DFT results

B diffusion along the Σ5(310)[001] symmetric tilt GB in bcc W by r²SCAN (remark: this method missed its lab check) → segregation energy from its most stable site in bulk W (negative if bound) -4.26 eV